HSE run on Hf2SnSe6, neutral V_Se in a sheet, 36-atom cell finished: EA = 5.17 eV
r²SCAN run on cubic ZrIn6 [Fm-3m, no. 225] finished: near-Fermi-level density of states (DOS, window half-width ≈ 0.4 eV) = 0.515 states/eV per atom
rMS-RPBEl run on orthorhombic Zr3Ge3N8 [Imm2, no. 44], neutral V_Ge (5-fold site), 28-atom cell, from the pure elements (remark: doubtful: it includes the strain energy of another functional's geometry) finished: ΔE_f = 2.61 eV
r²SCAN run on rhombohedral RbNbI6 [R-3, no. 148] finished: volume per atom = 42.6 Å3/atom
HSEsol run on SiSn [Pnnm], (110) surface, 9.8 Å film, hydrogen-capped finished: computed minimum direct band gap = 1.710 eV
r2SCAN+SOC run on (100)-oriented tetragonal Pt5Ag4 surface [I4/mmm, no. 139], 8.5 Å film finished: work function = 4.72 eV
AM05 run on monoclinic Pd2Au2Cu [C2/m, no. 12], Cd_Pd (next to 7 Au, 3 Cu and 2 Pd), 12.5% Cd (remark: doubtful: the average over energy may be far from the value at the Fermi level itself, and can even change the other way) finished: near-Fermi-level density of states (DOS, window half-width ≈ 0.4 eV) = 0.424 states/eV per atom
PBEsol+D3(BJ) run on tetragonal Sr4SbTe2Cl [I4/mmm, no. 139] (remark: doubtful) finished: m_e* = 0.34 mₑ
PBEsol+DMFT run on monoclinic TaVB2 [Pm, no. 6] finished: computed E_gap = 0.00 eV
r²SCAN run on (110)-oriented tetragonal ZrMoN surface [P4/nmm, no. 129], 9.0 Å film finished: mean nearest-neighbour (NN) spacing = 2.181 Å, film thickness measured between the outermost atomic centers = 6.948 Å, shortest interatomic contact = 2.140 Å
GGA-PBEsol run on rock-salt yttrium monoselenide [Fm-3m, no. 225], neutral H_i, 32-atom cell finished: near-Fermi-level density of states (DOS, window half-width ≈ 0.4 eV) = 0.483 states/eV per atom
GGA-PBEsol run on Fe2Ge [I4/mmm], (001) surface, 11.6 Å film finished: net magnetization = 1.45 μ_B/atom